{"compound": "4H-SiC", "system": "C_Si–Mg_Si complex, 4H polytype, charge +1, spin 3/2, on the hexagonal site of Si and the quasi-cubic site of Si, about Cs symmetry, nucleus: Si with 4 C at 1.85 to 1.89 Å, 4.48 Å from the atom with the most spin, mean of 2 alike", "method": "PBEsol on HSE06 geometries", "net spin on the atom (in its Voronoi cell) [electrons]": 0.010}
{"compound": "m-HfO2", "system": "F_O–Lu_Hf complex, charge +1, spin 1/2, on the O site with 3 Hf at a mean 2.08 Å, about C1 symmetry, nucleus: Hf with 7 O at 2.04 to 2.26 Å, 3.51 Å from the atom with the most spin", "method": "r2SCAN on HSE06 geometries", "net spin on the atom (in its Voronoi cell) [electrons]": -0.004}
{"compound": "C", "space_group": "Fd-3m", "system": "Pt on C's site, charge +1, spin 1/2, about C3v symmetry, nucleus: Pt with 7 C at 1.86 to 2.52 Å, part of the defect, 1.86 Å from the atom with the most spin", "method": "HSE", "net spin on the atom (in its Voronoi cell) [electrons]": 0.233, "net p spin on the atom (in its PAW sphere) [electrons]": 0.054, "net d spin on the atom (in its PAW sphere) [electrons]": 0.121}
{"compound": "ordered Hf0.5Zr0.5O2", "space_group": "Pc, #7", "system": "W_Hf–O_i complex, polar orthorhombic phase, Hf and Zr in alternate (001) planes, charge +1, spin 1/2, about C1 symmetry, nucleus: Zr with 8 O at 2.13 to 2.46 Å, 4.4 Å from the atom with the most spin", "method": "r2SCAN on HSE06 geometries", "remark": "this charge is never the stable one", "net spin on the atom (in its Voronoi cell) [electrons]": 0.012}
{"compound": "GaP", "system": "Ti_Ga, charge 0, spin 1/2, about D2 symmetry, nucleus: P with 4 Ga at 2.35 to 2.36 Å, 5.97 Å from the atom with the most spin, mean of 4 alike", "method": "HSE", "net spin on the atom (in its Voronoi cell) [electrons]": 0.001}
{"compound": "diamond cubic Si", "space_group": "Fd-3m", "system": "Au on Si's site next to Sb on Si's site, charge -1, spin 1/2, about Cs symmetry, nucleus: Si with 3 Si at 2.32 to 2.37 Å and 1 Au at 2.37 Å, 2.37 Å from the atom with the most spin, mean of 2 alike", "method": "DD-PBE0 on HSE06 geometries", "net spin on the atom (in its Voronoi cell) [electrons]": 0.171}
{"compound": "α-Al2O3", "system": "Ca_Al–Si_Al complex, charge +1, spin 1/2, about C1 symmetry, nucleus: Si with 6 O at 1.80 to 1.84 Å, part of the defect, 5.28 Å from the atom with the most spin", "method": "r2SCAN on HSE06 geometries", "net spin on the atom (in its Voronoi cell) [electrons]": 0.000}
{"compound": "AlN", "system": "Ga_Al–Li_Al complex, charge 0, spin 1, about Cs symmetry, nucleus: Al with 4 N at 1.86 to 1.89 Å, 1.89 Å from the atom with the most spin, mean of 2 alike", "method": "r2SCAN on HSE06 geometries", "net spin on the atom (in its Voronoi cell) [electrons]": -0.003}
{"compound": "zinc-blende GaAs", "space_group": "F-43m", "system": "N on As's site next to Si on Ga's site, charge 0, spin 1/2, about Cs symmetry, nucleus: Ga with 4 As at 2.45 to 2.48 Å, 6.7 Å from the atom with the most spin, mean of 2 alike", "method": "DD-PBE0 on HSE06 geometries", "remark": "this charge is never the stable one; probably depends on the cell's size", "net spin on the atom (in its Voronoi cell) [electrons]": 0.012}
{"compound": "InP", "system": "P_In–V_In complex, charge 0, spin 1/2, about Cs symmetry, nucleus: In with 4 P at 2.55 to 2.57 Å, 2.55 Å from the atom with the most spin", "method": "DD-PBE0 on HSE06 geometries", "remark": "a lower, rearranged state exists", "net spin on the atom (in its Voronoi cell) [electrons]": 0.003}
{"compound": "hafnon (HfSiO4)", "system": "Sb_Hf, charge -2, spin 1/2, about D2d symmetry, nucleus: Si with 4 O at 1.61 to 1.63 Å, 3.66 Å from the atom with the most spin, mean of 4 alike", "method": "HSE", "remark": "this charge is never the stable one", "net spin on the atom (in its Voronoi cell) [electrons]": 0.000}
{"compound": "rutile TiO2", "system": "Ru_Ti, charge +1, spin 3/2, about D2h symmetry, nucleus: Ru with 6 O at 1.92 to 1.96 Å, part of the defect and with the most spin", "method": "DD-PBE0 on HSE06 geometries", "net spin on the atom (in its Voronoi cell) [electrons]": 1.980}